r²SCAN+rVV10 gives Ta₀.₄Zr₀.₄Ge₀.₂O₂.₂ glass (remark: a learned potential made the glass) a Cahill-Pohl minimum thermal conductivity at 300 K of 0.87 W/(m K), a Cahill-Pohl minimum thermal conductivity at high temperature of 0.95 W/(m K), a longitudinal speed of sound of 4.52 km/s and a transverse speed of sound of 2.49 km/s.

r²SCAN+rVV10 gives In₀.₇₃Al₀.₁₃Sn₀.₀₈Ga₀.₀₆O₁.₅₄ glass (remark: a learned potential made the glass) a Cahill-Pohl minimum thermal conductivity at 300 K of 0.94 W/(m K), a Cahill-Pohl minimum thermal conductivity at high temperature of 1.1 W/(m K), a longitudinal speed of sound of 5.20 km/s and a transverse speed of sound of 2.62 km/s.

r²SCAN+rVV10 predicts that amorphous Ge31S50Se19 (remark: a learned potential made the glass; its conductivities tend to be high) has a Cahill-Pohl minimum thermal conductivity at 300 K of 0.30 W/(m K), a Cahill-Pohl minimum thermal conductivity at high temperature of 0.30 W/(m K), a longitudinal speed of sound of 2.45 km/s and a transverse speed of sound of 1.38 km/s.

r²SCAN+rVV10 predicts that aluminum silicon oxynitride glass (Si/(Al+Si) = 0.4, N/(N+O) = 0.31) (remark: a learned potential made the glass) has a Cahill-Pohl minimum thermal conductivity at 300 K of 1.4 W/(m K), a Cahill-Pohl minimum thermal conductivity at high temperature of 2.0 W/(m K), a longitudinal speed of sound of 8.32 km/s and a transverse speed of sound of 4.65 km/s.